DFT results

[HSE06 on r²SCAN geometries] amorphous InGaZnO4, In atom (bonded to 6 O; 2.71 Å from the defect) at interstitial H (charge -1; as H on metal; nearest metals Ga at 1.6 Å, Ga at 2.6 Å, In at 2.7 Å, Zn at 2.9 Å and Ga at 3.0 Å) (remark: such values missed their lab check, which had only other elements; a learned potential made the glass; usually not the lowest form at this charge): ¹¹⁵In NQCC (C_Q) = 191 MHz